DFT results

CdMg2Se4Sn in No. 123 | PBEsol | density of states within about 0.2 eV of the Fermi level: 0.111 states/eV per atom
WC-type tantalum mononitride | PBE | lowest optical phonon at the zone centre (negative if imaginary): 509.3 cm⁻¹
lithium indate (LiInO2) in No. 194 | PBE | energy of formation: -1.6 eV/atom
aluminium thiophosphate (AlPS4) in No. 112 | PBE+D3(BJ) (remark: without LO-TO splitting) | top optical phonon: 584 cm-1
Ag3Co3Sn2 in No. 160, in the ferromagnetic phase | PBEsol | net moment: 0.4 μB/atom
HfO6Sr2Ti in No. 99, +3% (001) biaxial strain | PBEsol | energy relative to the unstrained cell: 23.79 meV/atom | mean in-plane stress, positive in tension: 9.604 GPa
SnGeS2Se2, sheet | HSE06@PBE | theoretical smallest direct gap: 1.072 eV
AgBiO2 in No. 166, +1.5% (0001) biaxial strain | PET-MAD-S 1.6+D3(BJ) (machine-learned potential) | volume: 18 Å³/atom
epsilon-indium(II) selenide, -1.5% (0001) biaxial strain | LDA | volume: 28 Å³/atom
AlGa4N6Y in No. 8 | SevenNet-l3i5 (machine-learned potential) | lowest optical phonon at the zone centre (negative if imaginary): 131.0 cm⁻¹
Hf4ZrC4O in R3m, +1.6% uniaxial strain along [1-100], other dimensions held | PBE | mean distance to the nearest neighbour: 2.288 Å | shortest distance from Hf to its first shell of neighbours: 2.235 Å | longest distance from Hf to its first shell of neighbours: 2.417 Å
In2GaSeS3 in P3m1, +1.5% uniaxial strain along [11-20] | r²SCAN+D3(BJ) | volume: 25 Å³/atom
HfN3NbTi in No. 44, +4.5% shear, axes [010] and [100] | PET-MAD-S 1.6 (machine-learned potential) | energy relative to the unstrained cell: 5.040 meV/atom | shear stress: 3.347 GPa
STeZn2 in No. 156, pressure: 1 GPa | PBE | lattice constant a: 4.085 Å | lattice constant c: 6.719 Å | density: 4.966 g/cm³ | mean distance to the nearest neighbour: 2.429 Å | shortest distance from S to its first shell of neighbours: 2.340 Å | longest distance from S to its first shell of neighbours: 2.449 Å
indium(II) sulfide (InS), 2D sheet, uniaxially strained by -1.2% along a shortest lattice vector | r²SCAN (remark: doubtful) | hole mass (harmonic mean over directions): 3.382 m_e
Ga3In5Ir4 in No. 215 | r²SCAN (remark: doubtful) | density of states within about 0.4 eV of the Fermi level: 0.445 states/eV per atom
Ti in P6/mmm, -0.5% uniaxial strain along [11-20] | GFN1-xTB (tight binding) | lowest optical phonon at the zone centre (negative if imaginary): -46.00 cm⁻¹
zinc-blende GaAs in F-43m, +1.5% biaxial strain in the (001) plane | GFN1-xTB (tight binding) | energy relative to the unstrained cell: 2.682 meV/atom | mean in-plane stress, positive in tension: 1.168 GPa
Nb2O8TiV in No. 47, +1.5% (001) biaxial strain | MACE-MPA-0 (machine-learned potential) | volume: 12 Å³/atom
PPbSr in No. 187 | PBEsol | density of states within about 0.2 eV of the Fermi level: 0.367 states/eV per atom | mean Fermi velocity: 6.380 10⁵ m/s
Ge2TaTi in No. 25 | WC (remark: doubtful: it includes the strain energy of another functional's geometry) | energy of formation: -0.3 eV/atom
InN8ScY6 in No. 10 | optB88-vdW | hole mass (harmonic mean over directions): 0.441 m_e
CuNb in No. 166 | SevenNet-0 (machine-learned potential) | elastic constant C11: 153.2 GPa | elastic constant C12: 134.8 GPa | elastic constant C13: 105.2 GPa | elastic constant C33: 274.9 GPa | elastic constant C44: 30.42 GPa
HfTaTe6V in No. 156 | PBE+D3(BJ) | density: 8.444 g/cm³ | mean distance to the nearest neighbour: 2.780 Å | lattice constant a: 3.713 Å | lattice constant c: 19.37 Å | mean distance from the Ta site to its 6 nearest neighbours: 2.797 Å
GeSbScTe4 in No. 160, -2% (0001) biaxial strain | r²SCAN+rVV10 (remark: doubtful) | density of states within about 0.2 eV of the Fermi level: 0.070 states/eV per atom
CO4Si in No. 186 | PBEsol | energy of formation: -1.7 eV/atom
HfO8Ta2Zr in No. 115 | PBE | lattice constant a: 3.592 Å | lattice constant c: 10.27 Å | density: 9.523 g/cm³ | mean distance to the nearest neighbour: 2.065 Å
Ga2InO6Sc in No. 146, (0001) plane strained biaxially by +3%, remaining dimensions unchanged | MACE-MPA-0+D3(BJ) (machine-learned potential) | energy relative to the unstrained cell: 26.05 meV/atom | mean in-plane stress, positive in tension: 11.80 GPa
GeSi2 in No. 119, +0.5% (001) biaxial strain | GFN1-xTB (tight binding) | lowest optical phonon at the zone centre (negative if imaginary): 83.33 cm⁻¹
Al3InN4 in No. 221 | r²SCAN (remark: doubtful) | hole mass (harmonic mean over directions): 0.422 m_e
Y5Fe4Si6 in Immm | PBE | energy of formation: -0.6 eV/atom
AlPb2NbO6 in Pmm2, on the lattice of ScPb2NbO6 | r²SCAN | mean distance to the nearest neighbour: 2.016 Å | mean distance from the Al site to its 6 nearest neighbours: 2.073 Å